Compound & Symmetry & System & Functional & Remark & Result \\
\hline
bare Mo(110) & - & MoO2Cl2 adsorbed on a full inhibitor layer of pyrrole (bound by pyrrole → C4H4N* + ½ H2; 4.6 per nm²), less one molecule per cell,, 1.54 nm² cell & transition-state theory on optB88-vdW//r2SCAN+rVV10 & not checked against measurements; the inhibitors move aside, over an unknown barrier; with estimated vibrations & Arrhenius activation energy of molecular desorption at 400 °C 3.89 eV; log10 of the molecular desorption rate constant in s⁻¹ at 250 °C -19.3; log10 of the molecular desorption rate constant in s⁻¹ at 400 °C -10.9; log10 of the molecular desorption rate constant in s⁻¹ at 550 °C -5.7 \\
AlB2-type tantalum diboride & P6/mmm, No. 191 & r2SCAN structure & r2SCAN & - & mean Fermi velocity v$_F$ 10.2 ×10⁵ m/s \\
amorphous Ga-Zn-O with Ga:Zn = 2:1 & - & Zn atom (neighbours O at 1.87, 1.91, 2.08 and 2.10 Å; nearest metal Ga at 2.68 Å; 2.24 Å from the defect) at interstitial H (charge +1; as a hydroxyl; nearest metals Zn at 2.2 Å, Zn at 2.4 Å, Zn at 2.5 Å, Ga at 2.7 Å and Zn at 2.9 Å) & HSE06 on r2SCAN geometries & such values missed their lab check; a learned potential made the glass & ⁶⁷Zn quadrupole coupling C_Q (eQV_zz/h) -37.3 MHz; quadrupolar asymmetry 0.55 \\
surface reaction CH$_3$CH(CH$_2$)NC* + O* ⟶ CH$_3$C(CH$_2$)NC* + OH* on the Ni(111) slab & - & - & rev-vdW-DF2 & not checked against measurements & reaction energy at infinite separation of the adsorbed species -0.08 eV \\
V_O defect in amorphous InGaZnO$_4$ with a low density of 5.53 g/cm³ & - & 168-atom sample no. 8 & HISS + transition-state theory with r2SCAN prefactors & a learned potential made the glass; not checked against measurements & E$_a$ of defect diffusion in charge state +2, 100–400 °C 1.44 eV; log10 of the diffusion prefactor in cm²/s (charge +2, 100 to 400 °C) -2.2 \\
monoclinic hafnium(IV) oxide & - & point defect Mo$_{i}$, net spin 0 μB at charge 0 and 1 μB at charge -1, in a metastable form at charge 0 & DD-r2SCAN & - & trap level E$_t$ − E$_v$ (0/-1) 5.28 eV; trap depth E$_c$ − E$_t$ (0/-1) 1.30 eV \\
TiSi$_2$(131) surface step CH$_3$CH(CH$_2$)O(ad) → CH$_3$CH(CH)O(ad) + H(ad) (Strukturbericht C54, Si/Ti-terminated, cell edges a < b < c) & - & - & RPBE//rev-vdW-DF2 & - & reaction barrier measured from the adsorbed reactant 1.04 eV \\
Sn$_2$Ni$_3$ & Pnma, No. 62 & r2SCAN structure, axes b < a < c & PBEsol & - & ρλ along the a axis at constant λ 10.0 ×10⁻¹⁶ Ω m²; b-axis ρ₀λ figure of merit in the constant-mean-free-path approximation 16.9 ×10⁻¹⁶ Ω m²; product of bulk resistivity and electron mean free path for current along c, with constant mean free path 19.3 ×10⁻¹⁶ Ω m²; resistivity-mean free path product ρλ in the constant-λ approximation (from the orientationally averaged conductivity) 14.3 ×10⁻¹⁶ Ω m² \\
Rh(111) (clean surface) & - & HfCl4 adsorbed, 0.99 nm² cell & RPBE//r2SCAN+rVV10 & not checked against measurements; its electronic state is in doubt; r2SCAN+rVV10's magnetism here may be an artefact & molecular adsorption energy, E(surface + molecule) − E(surface) − E(molecule) -0.30 eV \\
gas-phase dissociative ionization e⁻ + W(NtBu)2(NMe2)2 → W(NtBu)2(NMe2)⁺ + NMe2 + 2 e⁻ & - & - & r2SCAN-D4//ωB97X-D3(BJ) & not checked against measurements & thermodynamic threshold energy at 0 K 9.93 eV \\
surface reaction NH$_3$_ads → NH$_2$_ads + H_ads on Ru(0001) with 5.9 × 10¹⁴ cm⁻² of preadsorbed NH & - & 1.02 nm² cell & harmonic transition-state theory on RPBE//rev-vdW-DF2 & the layer rearranges into a lower form than its reference & log10 of the reverse rate coefficient in s⁻¹ per surface site at 300 °C, for unit coverages of the reacting species 2.4 \\
gas-phase dissociative electron attachment e⁻ + α-terpinene → C7H9 (SMILES CC1=CC=[C]CC1) + iPr⁻ & - & parent molecule: 1-isopropyl-4-methyl-1,3-cyclohexadiene & PBE0-D3(BJ)//ωB97X-D3(BJ) & not checked against measurements & thermodynamic threshold energy at 0 K 4.49 eV \\
surface reaction SiCl$_2$N(C(CH$_3$)(NCH(CH$_3$)$_2$))(CH(CH$_3$)$_2$)(ads) → SiClN(C(CH$_3$)(NCH(CH$_3$)$_2$))(CH(CH$_3$)$_2$)(ads) + Cl(ads) on CoSi$_2$(110) with Co/Si termination & - & - & RPBE//rev-vdW-DF2 & the saddle has no imaginary mode on a rigid slab & reaction barrier measured from the adsorbed reactant 0.47 eV \\
Cu (copper) & Fm$\bar{3}$m, No. 225 & unsupported 0.72-nm-thick nanosheet with (100) faces, made, 4 atomic layers, with 7.8 Cl atoms/nm² adsorbed in an ordered layer on the top face & r2SCAN & this method missed its lab check on elements' work functions & WF (avg. of top and bottom faces) 4.91 eV \\
gas-phase reaction AsCl2(OH) → AsCl2 + OH & - & - & ωB97M-V//PBE0-D3(BJ) & not checked against measurements & enthalpy of bond dissociation at 298 K 353.0 kJ/mol; Gibbs energy change on reaction at 298 K and 1 bar 308 kJ/mol; Gibbs energy change on reaction at 500 K and 1 bar 277 kJ/mol; Gibbs energy change on reaction at 700 K and 1 bar 246 kJ/mol \\
slab model of the tetragonal ZrO$_2$ (101) surface (P42/nmc, free-standing, 5 cation layers) & - & indexed on a 3.6 × 3.6 × 5.2 Å cell, in-plane lattice relaxed, with areas as cut, bare & r2SCAN on r2SCAN+rVV10 geometries & not checked against measurements & surface energy per unit area (mean of both faces) 1.13 J m-2; energy with respect to the bulk monoclinic (P21/c) phase 399.4 meV per cation; bulk energy of the parent phase with respect to monoclinic P21/c bulk 79.8 meV per cation; absolute value of the vacuum-level discontinuity across the film 0.00 eV \\
amorphous Si3N4 with 4.3 NH2 and 4.3 NH per nm² & - & MoCl5 adsorbed on a full inhibitor layer of hexafluoroacetylacetone (enol) (bound by Hhfac + NH2* → C5HO2F6* + NH3; 1.7 per nm²), 1.16 nm² cell, gas at 10 Pa & transition-state theory on r2SCAN+rVV10 & not checked against measurements; one patch of a glass that a learned potential made; the slab has a lower form; with estimated vibrations & log10(equilibrium coverage) of the molecularly adsorbed species at 400 °C, as a fraction of sites and with reactions neglected -8.6 \\
H/Si(100)-(2×1) (1 ML, one H per dimer atom) & - & surface Si atom (bonded to H and 2 Si, and to C of the adsorbate; 0.1 Å above the adsorbate-free surface's top heavy atom) beside reacted ZnMe2 (split into CH3Zn (on Si) and CH3 (on Si)), coverage 0.85 per nm² & PBEsol ΔSCF on r2SCAN+rVV10 geometries & its lab check passed, but had no case like this; other products may be lower & E$_B$(Si 2p3/2) (adsorbate-free surface E$_{vac}$ = 0, calibrated to one experimental line) 104.40 eV; ΔBE(Si 2p3/2) vs. the substrate peak 0.41 eV \\
cleavage of the BI–H bond in gas-phase BHI & - & - & r2SCAN-D4//ωB97X-D3(BJ) & not checked against measurements & BDE at 0 K 3.18 eV \\
glassy Al$_2$O$_3$ & - & reaction Al-O + H2O → Al-OH + H-O of one molecule with one Al-O bond, at one 1.95 Å bond picked as typical, with the attacked Al bonded to 5 O, and the leaving O to 3 Al at angles of 98° and 121° to the bond & r2SCAN on r2SCAN+rVV10 geometries & barely checked against measurements; a learned potential made the glass; other bonds change too; probably about 0.2 eV too low, to judge by coupled cluster on molecules; the search is unsure in glasses with a metal; includes the molecule's move from another atom, where it may react more easily & barrier height from the molecule's lowest-energy configuration adjacent to the bond 2.25 eV \\
initially bare RuAl(110), after adsorbing 12.0 F per nm² & - & reaction F(g) → F(surface), 1.00 nm² cell & rev-vdW-DF2//r2SCAN+rVV10 & r2SCAN+rVV10 missed its lab check; a rebuilt layer, which a real surface needn't reach; r2SCAN+rVV10's magnetism here may be an artefact & mean energy of reaction for building up this coverage from zero -5.25 eV \\
the reaction CoH(PF3)4(g) + 1/3 Si3H8(g) → CoSi(s) + 4 PF3(g) + 11/6 H2(g) & - & - & ωB97M-V with measured sublimation enthalpies and rev-vdW-DF2's formation energy of the solid & this method missed its lab check & reaction enthalpy ΔH at T = 298 K -0.67 eV \\
AlN(10$\bar{1}$0) passivated with one NH$_2$ group on every outermost Al and one H atom on every outermost N & - & band of the Al-N stretch of NH2 bonded to Al (mixed with the motion of the slab's own bonds; the lower in wavenumber of 2 such; 2 modes per cell) at the reacting site before the step N-H* + Hf(NMe2)4 → N-Hf(NMe2)3* + HNMe2, 0.9 nm² cell & PBEsol & not checked against measurements & surface-normal component of the infrared intensity per cell 0.5 km/mol \\
reaction CH2NC* → CHNC* + H* on δ-Ni2Si(100) & - & - & non-spin-polarized r2SCAN+rVV10//rev-vdW-DF2 & the same calculation in rev-vdW-DF2 missed its lab check; these minima needn't be the lowest & intrinsic forward barrier from the minimum immediately before the transition state 0.437 eV; intrinsic reverse barrier from the local minimum adjoining the transition state on the product side 0.267 eV \\
dissociative electron attachment to gas-phase AsCl$_2$(SH) yielding AsCl(SH)⁻ + Cl & - & - & ωB97M-V//ωB97X-D3(BJ) & not checked against measurements & thermodynamic threshold energy at 0 K 1.30 eV \\
O vacancy with added N near the amorphous Al$_2$O$_3$/amorphous InGaZnO$_4$ interface & - & 0.4 Å into the amorphous Al2O3 from interface 2 & HSE06 & one site in one model; includes a wider rearrangement of the stack; an unsure charge correction; this method missed its lab check & ε(+4/+2) − E$_{VBM}$, a-InGaZnO$_4$ 1.88 eV \\
gas-phase dissociative electron attachment e⁻ + ZnCl(NEtMe) → Zn(NEtMe)⁻ + Cl & - & - & PBE0-D3(BJ)//ωB97X-D3(BJ) & not checked against measurements & thermodynamic threshold energy at 0 K 3.27 eV \\
amorphous SiO$_2$ surface bearing 4.1 OH groups per nm² & - & reaction [C2H3O2]* + HfCl4 → Cl* + [C2H3O2]HfCl3 at a full inhibitor layer of acetic acid (bound by AcOH + OH* → C2H3O2* + H2O; 3.4 per nm²), less one molecule per cell,, 1.45 nm² cell & ωB97M-V//r2SCAN+rVV10 & not checked against measurements; one patch of a glass that a learned potential made; the slab has a lower form & apparent activation energy relative to the separated reactants 0.05 eV; reaction barrier from the adsorbed state 1.40 eV; energy of the adsorbed products relative to the separated reactants -0.92 eV; overall energy change of reaction from isolated reactants to isolated products 0.09 eV \\
gas-phase electron-impact dissociative ionization e + LaCl$_2$(NCO) → LaCl$_2$⁺ + NCO + 2e & - & - & PBE0-D3(BJ)//ωB97X-D3(BJ) & not checked against measurements & thermodynamic threshold energy at 0 K 11.09 eV \\
HCl* → Cl* + H* on Hf/N-terminated HfN(100) & - & - & optB88-vdW//rev-vdW-DF2 & the same calculation in rev-vdW-DF2 missed its lab check; probably too high; no saddle, as the path falls straight to the products; a reactant or product has no intact minimum & maximum energy along the proposed reaction path, relative to the gas-phase reactant -0.48 eV \\
the reaction Ti(CH3C(CH2)CH3)(CH3)Cl2* → Ti(CH3)Cl2* + CH3C(CH2)CH3* on Al-terminated γ-TiAl(110) & - & - & optB88-vdW//rev-vdW-DF2 & the same calculation in rev-vdW-DF2 missed its lab check; no saddle, as the path falls straight to the products & top of the proposed energy profile, referenced to the adsorbed reactant 0.16 eV \\
PH$_3$ adsorbate on a Ni/Si-terminated NiSi(010) slab (bulk axes b < a < c) & - & - & detailed balance with unit sticking on r2SCAN+rVV10//rev-vdW-DF2 & the same calculation in rev-vdW-DF2 missed its lab check on binding energies & desorption rate constant at 200 °C, log10(k/s⁻¹) 4.3; desorption rate constant at 300 °C, log10(k/s⁻¹) 6.3; desorption rate constant at 400 °C, log10(k/s⁻¹) 7.6 \\